Simulation summary

HSE06 gives CaInSSe (R3m) (lattice fixed to that of CaYSeS) a lowest ω_opt(Γ) (< 0 if imaginary) of 88.92 cm^-1.
LDA predicts that Sr2Zn2Al (Immm) has a lowest ω_opt(Γ) (< 0 if imaginary) of 96.06 cm^-1.
LDA predicts that O4Rb3Re (I-42m) (lattice fixed to that of Cs3ReO4) has a lowest ω_opt(Γ) (< 0 if imaginary) of 49.04 cm^-1, a one-third of the trace of the high-frequency dielectric tensor of 3.197, a zero-frequency electronic refractive index (directional average) of 1.788 and a birefringence Δn (ne − no) of -0.037.
r2SCAN gives InRbS4Y2 (P-6m2) (under biaxial strain of +1% in the (11-20) plane) a lowest ω_opt(Γ) (< 0 if imaginary) of 32.39 cm^-1, a one-third of the trace of the high-frequency dielectric tensor of 5.622 and a zero-frequency electronic refractive index (directional average) of 2.371.
HSE06 predicts that YZn2Zr (Fm-3m) has a lowest ω_opt(Γ) (< 0 if imaginary) of 130.2 cm^-1.
LDA predicts that TiZn2Si (P4/mmm) has a lowest ω_opt(Γ) (< 0 if imaginary) of 159.0 cm^-1.
PET-OMAD-S (machine-learned potential) predicts that ZrSn2CuN (P4/mmm) has a lowest ω_opt(Γ) (< 0 if imaginary) of -249.0 cm^-1.
HSEsol gives As2Cd3O8 (P-1) a lowest ω_opt(Γ) (< 0 if imaginary) of -39.36 cm^-1.